DFT results

Compound	Space group	Functional	Minimum optical phonon frequency ω_min at the Γ point (imaginary modes negative) [1/cm]
Mg₂TiGa	P4/mmm	HSE06	164.9
TiNbMoZn	P4mm	PET-OMat-S (machine-learned potential)	130.9